| crystal | system | method | remark | log10 of the probability of reaction per impinging gas molecule at 300 °C, provided the layer does not block it |
|---|---|---|---|---|
| loss of one H atom from adsorbed NH$_{3}$ to the Mo(321) surface, leaving NH$_{2}$* and H*, at a carbon precoverage of 9.0 atoms per nm² | A = 1.11 nm² | harmonic transition-state theory on optB88-vdW//rev-vdW-DF2 | the same calculation in rev-vdW-DF2 missed its lab check on clean surfaces' barriers; the surface itself rearranges; the search may have missed a lower arrangement of the layer; may include a further rebuilding of the surface; any barrier to entering the layer is left out | -0.1 |
| reaction Rh(acac)(cod)* → Rh(CH3C(O)CHC(CH2)O)(cod)* + H* on Rh(111) precovered with 5.7 NH per nm² | 1.57 nm² cell, acac: acetylacetonate, cod: 1,5-cyclooctadiene | harmonic transition-state theory on optB88-vdW//rev-vdW-DF2 | the same calculation in rev-vdW-DF2 missed its lab check on clean surfaces' barriers; any barrier to entering the layer is left out; may be too fast, as any rise to the separated fragments isn't counted | -7.1 |
| the reaction Ir(MeCp)(chd)* → Ir(cyclo[CH2CHCHCHCHCH])(MeCp)* + H* on Ir(111) precovered with 1.2 (MeCp) per nm² | 1.61 nm² cell, chd: 1,3-cyclohexadiene | harmonic transition-state theory on r²SCAN+rVV10//rev-vdW-DF2 | the same calculation in rev-vdW-DF2 missed its lab check on clean surfaces' barriers; any barrier to entering the layer is left out; may be too fast, as any rise to the separated fragments isn't counted | 0.0 |
| CH$_{3}$CH$_{2}$OH* decomposition to CH$_{3}$CH$_{2}$O* + H* over Ru(0001) in the presence of coadsorbed ethylcyclopentadienyl (EtCp) at 1.9 nm⁻² | A = 1.59 nm² | harmonic transition-state theory on RPBE//rev-vdW-DF2 | any barrier to entering the layer is left out | -11.4 |